Calculated properties

Sr$_{2}$MgSbO$_{6}$ (space group R-3, rhombohedral) was studied in r2SCAN, where its D$_{sw}$ equals 564 meV Å² and its micromagnetic exchange stiffness equals 1.8 pJ/m.